First-principles data

| formula | symmetry | case | theory | remark | result |
|---|---|---|---|---|---|
| gas-phase reaction Si(CH2Ph)Cl3 → SiCl3 + CH2Ph | - | - | CCSD(T)//PBE0-D3(BJ) | - | bond dissociation enthalpy at 298 K 339.8 kJ/mol |
| bare NiSi(010), in the setting Pnma, whose b is the shortest axis | - | C atom (bonded to H and 2 O, and to Si of the surface) of intact adsorbed HCOOH, coverage 0.89 per nm² | RPBE ΔSCF on r²SCAN+rVV10 geometries | not checked against measurements; the thin slab distorts; the surface is metastable, as it has a lower form | core-level C 1s binding-energy shift (relative to C bonded to H and 2 O in gaseous HCOOH, after adding the adsorbate-free surface's work function) -4.20 eV |
| bare TiN(100) | - | reaction Zr(NMe2)4 → C8H23N4Zr* + H* (by C-H scission, on the surface's metal atoms; Zr(NMe2)4 = tetrakis(dimethylamido)zirconium), 1.16 nm² cell | RPBE//r²SCAN+rVV10 | r2SCAN+rVV10 missed its lab check on barriers; crowded by its periodic images | activation barrier (from the adsorbed state) 1.11 eV; transition-state energy (relative to the separated reactants) 1.69 eV |
| B2H6 on a β-Si3N4(0001) substrate with OH and NH areal densities of 6.0 and 6.0 nm⁻², respectively | - | coverage 0.67 per nm², intact | r²SCAN+rVV10 | the surface is metastable, as it has a lower form | net Bader charge on the adsorbate 0.02 e; vacuum level shift on adsorption -0.09 eV |
| bixbyite indium sesquioxide | Ia-3 | nickel dopant on an indium site, on the In site with 6 O neighbours at a mean 2.18 Å, net spin 0 μB at charge +1 and 1 μB at charge 0 | HSE06 | a lower electronic state was found; such barriers missed their lab check, and real ones can be far lower | Marcus capture barrier (electron capture at charge +1) 0.06 eV |
| clean (110) surface of tungsten | - | reaction [C2H3O2]* + Zr(NMe2)4 → NMe2* + [C2H3O2]Zr(NMe2)3* (Zr(NMe2)4 = tetrakis(dimethylamido)zirconium) at a full inhibitor layer of acetic acid (bound by AcOH → C2H3O2* + ½ H2; 7.4 per nm²), 1.48 nm² cell, gas at 10 Pa | transition-state theory on r²SCAN+rVV10 | not checked against measurements; from a constrained structure, not a true saddle; the final products' energy is unknown; with estimated vibrations | log10 of the net rate per site in s⁻¹, ignoring competing reactions (150 °C) -83.5; log10 of the net rate per site in s⁻¹, ignoring competing reactions (250 °C) -68.9; log10 of the net rate per site in s⁻¹, ignoring competing reactions (350 °C) -59.0 |
| Hf0.5Zr0.5O2:Cr (18.8 cat%) in the monoclinic P21/c phase with compensating V_O on 4.69% of sites | - | stress-free, one quasi-random Hf13Zr13Cr6O61 cell | r²SCAN+rVV10 | the atoms moved further after the cell was relaxed, which leaves some stress | effective coordination number of Cr 5.3; mean bond length of Cr 1.995 Å; effective coordination number of Hf 6.5; mean bond length of Hf 2.116 Å; effective coordination number of Zr 6.5; mean bond length of Zr 2.129 Å |
| CCC adsorbed on Ru(10-11) | - | - | r²SCAN+rVV10//rev-vdW-DF2 | the same calculation in rev-vdW-DF2 missed its lab check | formation energy (against CH4(g) and H2(g)) 4.10 eV |
| gas-phase abstraction pathway from Zn(CH3)2 + H to Zn(CH2)(CH3) + H2 | - | - | transition-state theory with Eckart tunneling on ωB97M-V//ωB97X-D3(BJ) | - | log10 of the reaction probability per collision (100 °C, high-pressure limit) -6.4; log10 of the reaction probability per collision (200 °C, high-pressure limit) -5.5; log10 of the reaction probability per collision (300 °C, high-pressure limit) -4.9; log10 of the reaction probability per collision (400 °C, high-pressure limit) -4.4 |
| gas-phase reaction Ti(C5Me5)(OEt)3 → Ti(C5Me5)(OEt)2 + OEt | - | - | a collision-limit estimate on r²SCAN-D4//PBE0-D3(BJ) | not checked against measurements | log10 of an upper bound on the high-pressure rate constant in s⁻¹ (200 °C) -19.5; log10 of an upper bound on the high-pressure rate constant in s⁻¹ (300 °C) -12.5; log10 of an upper bound on the high-pressure rate constant in s⁻¹ (400 °C) -7.5 |
| anatase cell of 16 TiO2 units in which tantalum replaces 1 of the titanium atoms and nitrogen replaces 1 of the oxygen atoms | - | lowest arrangement found, stress-free, space group Pm, the ideal anatase cell's axes a ≤ b | PBEsol on r²SCAN+rVV10 geometries | not checked against measurements | mean Born effective charge of Ti along a 6.49 e; mean Born effective charge of Ti along b 6.53 e; mean Born effective charge of Ti along c 5.72 e; mean Born effective charge of Ta along a 7.06 e; mean Born effective charge of Ta along b 8.39 e; mean Born effective charge of Ta along c 6.34 e |
| hydroxylated (010) face of β-phase Ga2O3 with singly coordinated OH at 5.8 nm⁻² and bridging OH at 5.8 nm⁻² | - | band of the torsion of OH bonded to Ga (mixed with the skeletal bend at Ga bonded to four O; the lower in wavenumber of 2 such; 3 modes per cell), 1.4 nm² cell | r²SCAN+rVV10 | such values missed their lab check in r2SCAN+rVV10; noisy force constants; less sure, as it couples to atoms that were held | harmonic wavenumber (intensity-weighted mean) 441 cm-1 |
| Si substituting for Cu at the coincidence interface of Al-terminated θ-CuAl2(001) with two sheets of graphene | - | one solute atom per 1.08 nm², matched at 3:20 surface cells, rotated by 15°, graphene strained by 3.5% and -0.4% | rev-vdW-DF2 | not checked against measurements; an idealized interface, with no sites tried inside the graphene | segregation energy from a substitutional site in bulk CuAl2 (negative if bound) (most stable site) -0.06 eV |
| La3Sn5 intermetallic | Cmcm | r2SCAN structure, axes b < a < c | r2SCAN | - | ballistic conductance per area (across the (001) plane) 0.316 ×10¹⁵ S/m²; ballistic conductance per area (across the (100) plane) 0.252 ×10¹⁵ S/m²; ballistic conductance per area (across the (010) plane) 0.240 ×10¹⁵ S/m²; ballistic conductance per area (across the (110) plane) 0.247 ×10¹⁵ S/m²; ballistic conductance per area (across the (101) plane) 0.294 ×10¹⁵ S/m²; ballistic conductance per area (across the (011) plane) 0.279 ×10¹⁵ S/m² |
| bare Cu(111) | - | Cl atom (in ClIn; bonded to In) of reacted InCl3 (split into ClIn (on Cu) and 2 × Cl (on Cu)), coverage 1.14 per nm² | PBEsol ΔSCF on r²SCAN+rVV10 geometries | its lab check passed, but had no case like this; other products may be lower; a charge-transfer final state, so the main line may lie higher | core-level Cl 2p3/2 binding energy (from the Fermi level, calibrated to one measured line) 198.12 eV |
| oxidation in water of the germanium–hydrogen bond of GeH(GeH3)(OH)-H, a cluster representing germanium, by H2O2 | - | 3 further explicit waters, etchant at 1 mol/L, one-step oxidation | ωB97M-V/SMD//B3LYP-D4 | this method missed its lab check; B3LYP-D4 and ωB97M-V disagree, so the saddle may be misplaced; probably too high, as this functional overestimates saddles with a long O-O bond; ωB97M-V's barriers for Ge and SiGe are far above those from measured etch rates | Gibbs energy barrier at 25 °C (largest rise from the reactants or any minimum reached first) 159.7 kJ/mol; log10 of the Eyring rate per bond in s⁻¹ (25 °C, 1 mol/L of etchant) -15.2; log10 of the second-order Eyring rate constant per bond in L mol⁻¹ s⁻¹ (25 °C, dilute limit) -15.2 |
| cyclo[CCH2CHCHCHCHCHCH]* → cyclo[CCHCHCHCHCHCHCH]* + H* on θ-CuAl2(001) with Al termination | - | - | harmonic transition-state theory on optB88-vdW//rev-vdW-DF2 | the same calculation in rev-vdW-DF2 missed its lab check on barriers | log10 of the forward rate constant in s⁻¹ (200 °C) 3.2; log10 of the forward rate constant in s⁻¹ (300 °C) 5.1; log10 of the forward rate constant in s⁻¹ (400 °C) 6.5; log10 of the backward rate constant in s⁻¹ (300 °C, per site at unit coverages) 6.2 |
| gaseous In(OH) | - | name: hydroxoindium | ωB97X-D3(BJ) | - | zero-point energy 0.304 eV |
| CH2CC_ads → CHCC_ads + H_ads on silicon-terminated TaSi2(10-12) | - | - | harmonic transition-state theory on RPBE//rev-vdW-DF2 | - | log10 of the forward rate constant in s⁻¹ (200 °C) 6.4; log10 of the forward rate constant in s⁻¹ (300 °C) 7.6; log10 of the forward rate constant in s⁻¹ (400 °C) 8.4 |
| hafnium silicon selenide | P4/nmm | r2SCAN structure | PBEsol | - | mean Fermi velocity 7.54 ×10⁵ m/s |
| perovskite SrTiO3 with 1 Y for Ti and 1 F for O in 8 formula units | - | lowest arrangement found, stress-free, space group P1, pseudocubic axes a ≤ b ≤ c | PBEsol on r²SCAN+rVV10 geometries | not checked against measurements | mean Born effective charge of F along a -1.32 e; mean Born effective charge of F along b -1.30 e; mean Born effective charge of F along c -2.40 e |
| SnCl4 on Si(100)-(2×1) where every dimer carries one OH on one atom and one H on the other, the OH always on the same side of the row | - | coverage 0.85 per nm², reacted: split into SnCl3 (on Si) and Cl (on Si), 1 Sn-Cl bond opened | ωB97M-V//r²SCAN+rVV10 | not checked against measurements; other products may be lower | reactive adsorption energy from the gas (negative if exothermic) -1.60 eV |
| an isolated pair of neutral O and Tl atoms | - | lowest electronic state found, classical scattering by the repulsive part of the potential, Tl striking O at rest, by laboratory energy | scalar-relativistic r²SCAN | not checked against measurements | nuclear stopping cross section (at 1377 eV) 601 eV Å²; nuclear stopping cross section (at 4132 eV) 1100 eV Å²; nuclear stopping cross section (at 13775 eV) 1880 eV Å²; nuclear stopping cross section (at 41324 eV) 2710 eV Å² |
| first transition state in the aqueous cleavage of the Si-Si bond of Si(GeH3)2(OH)-SiH3 (a cluster model of SiGe) by HF | - | 3 further explicit waters, etchant at 1 mol/L, associative path; at this point: Si-F forms and 2 H transfers | B3LYP-D4/C-PCM | - | Si-Si distance (bond to the leaving group) 2.348 Å; magnitude of the imaginary frequency 245 cm-1; Si-F distance (forming bond) 1.916 Å; angle between the forming bond and the bond to the leaving group 89 degrees |
| bare monoclinic ZrO2(-111) | - | N atom (bonded to 2 C and Hf, and to Zr of the surface; one of 2 alike) of intact adsorbed HfCp(NMe2)3, coverage 0.75 per nm² | PBEsol ΔSCF on r²SCAN+rVV10 geometries | not checked against measurements | core-level N 1s binding-energy shift (relative to N bonded to 2 C and Hf in gaseous HfCp(NMe2)3) -0.16 eV |
| O-site N in amorphous Ga-Zn mixed oxide ([Ga]:[Zn] = 1:5) | - | mean over 4 sites with 1 Ga + 3 Zn around the replaced O | HSE06 | a learned potential made the glass; not checked against measurements, and a related check on crystals missed | transition level above valence band (+1/-1) 1.34 eV |
| α-quartz SiO2 | P3221 | C on Si's site next to P on Si's site, charge 0, spin 1/2, about C1 symmetry, nucleus: Si with 4 O at 1.61 to 1.62 Å, 2.89 Å from the atom with the most spin | r²SCAN on HSE06 geometries | this charge is never the stable one | net spin on the atom (in its Voronoi cell) 0.014 electrons |
| wz-Al0.75Sc0.25N with a cation-site Y concentration of 12.5% | - | stress-free, one quasi-random Al30Sc12Y6N48 cell | HSE06 | - | longitudinal sound speed along c at open circuit 8.34 km/s |
| orthorhombic (oIII, Pca2_1) Hf0.75Zr0.25O2 with 3.12% of its oxygen sites left vacant without charge compensation | - | stress-free, one quasi-random Hf24Zr8O62 cell, single domain, axis 1 the long one and 3 along the polarization as counted from fluorite | r2SCAN | not checked against measurements | elastic constant C44 93 GPa; elastic constant C55 89 GPa; elastic constant C66 131 GPa |
| amorphous In-Ga oxide (In:Ga = 1:2) | - | Ga atom (bonded to 4 O; 3.74 Å from the defect) at an O vacancy (charge +2; the missing O was bonded to 4 In; nearest metals In at 2.0 Å, In at 2.2 Å, In at 2.5 Å, Ga at 3.2 Å and In at 3.5 Å) | LAK on r²SCAN geometries | such values missed their lab check; a learned potential made the glass; includes a lasting rearrangement of the glass | quadrupole coupling C_Q of ⁷¹Ga 17.1 MHz |
| a-TiO2 with an OH site density of 4.1 sites/nm² | - | bis(ethylcyclopentadienyl)ruthenium adsorbed on a full inhibitor layer of aniline (bound by aniline + OH* → C6H6N* + H2O; 2.7 per nm²), less one molecule per cell,, 1.46 nm² cell, gas at 10 Pa | transition-state theory on r²SCAN+rVV10 | not checked against measurements; one patch of a glass that a learned potential made; with estimated vibrations | log10 of the equilibrium fractional coverage by the intact molecule, ignoring reactions (250 °C) -4.3 |
| the reaction Al(CH3CH(CH2)CH3)3Cl* → Al(CH3CH(CH2)CH3)2Cl* + CH3CH(CH2)CH3* on Al-terminated Al3Ti(110) | - | - | harmonic transition-state theory on RPBE//rev-vdW-DF2 | no saddle, as the path falls straight to the products | log10 of the forward rate constant in s⁻¹ (200 °C) 8.4; log10 of the forward rate constant in s⁻¹ (300 °C) 9.2; log10 of the forward rate constant in s⁻¹ (400 °C) 9.7; log10 of the backward rate constant in s⁻¹ (300 °C, per site at unit coverages) 7.1 |